| compound | symmetry | case | functional | remark | ΔM$_{tot}$ per vacancy [Bohr magnetons] |
|---|---|---|---|---|---|
| BaAg$_{2}$Sn$_{2}$ | I4/mmm | neutral Ba vacancy | DFT-r2SCAN | - | 0.00 |
| Ba$_{2}$Hf$_{7}$O$_{16}$ | R$\bar{3}$ | neutral O vacancy | DFT-r2SCAN | - | 0.00 |
| Tm$_{2}$PbTe | R$\bar{3}$m | neutral Te vacancy | r²SCAN+rVV10 | 4f moments left out | 0.00 |
| SrPdCu | Imma | neutral Pd vacancy | DFT-r2SCAN | - | 0.00 |
| YSb$_{3}$S$_{6}$ | P2$_{1}$/m | neutral Sb vacancy | r²SCAN+rVV10 | unsure | 0.00 |
| MgVO$_{2}$ | I4$_{1}$/amd | neutral vanadium vacancy | r²SCAN+U | - | 3.24 |
| Sc2GeS | I41/amd | neutral S vacancy | r²SCAN+rVV10 | - | 0.98 |
| trirutile V$_{2}$WO$_{6}$ | - | neutral W vacancy | r²SCAN+U | - | 2 |
| ErZrN$_{2}$ | R$\bar{3}$m | neutral N vacancy | DFT-r2SCAN | 4f moments left out | 0.00 |
| delafossite YCuO$_{2}$ | R$\bar{3}$m | neutral O vacancy | DFT-r2SCAN | - | 0.00 |
| Sn3S4 | C2/m | neutral S vacancy | HSE06+D3 | - | 0.00 |
| In$_{5}$As$_{3}$Se$_{3}$ | Cm | neutral Se vacancy | DFT-r2SCAN | - | 0.00 |
| NiGaAlO$_{4}$ | Imma | neutral O vacancy | DFT-r2SCAN | - | 0.00 |
| olivine-type Mg$_{2}$SnSe$_{4}$ | - | neutral Se vacancy | DFT-r2SCAN | - | 0.00 |
| SrAg$_{2}$ | Imma | neutral Sr vacancy | DFT-r2SCAN | - | 0.00 |
| LuCuS2 | Pnma | neutral Cu vacancy | DFT-r2SCAN | - | 0.00 |
| CuPt-ordered GaAlAs2 | R3m | neutral Al vacancy | DFT-r2SCAN | - | 1.86 |
| Mn$_{4}$Fe$_{3}$Al | Immm | neutral Mn vacancy | DFT-r2SCAN | - | 3.27 |
| Hf$_{4}$NiN$_{2}$ | Cmcm | neutral N vacancy | DFT-r2SCAN | - | 0.00 |
| PbHg2I6 | C2/c | neutral I vacancy | r²SCAN+rVV10 | - | 0.00 |
| Fe2TeO6 | P42/mnm | neutral Te vacancy | r²SCAN+U | - | 2 |
| In$_{2}$Ti$_{5}$N$_{3}$ | R$\bar{3}$m | neutral In vacancy | DFT-r2SCAN | - | 0.00 |
| Ca$_{2}$Rh$_{12}$Sb$_{7}$ | P$\bar{6}$ | neutral Sb vacancy | DFT-r2SCAN | - | 0.00 |
| BaYCuFeO5 | P4mm | neutral O vacancy | DFT-r2SCAN | - | 0.00 |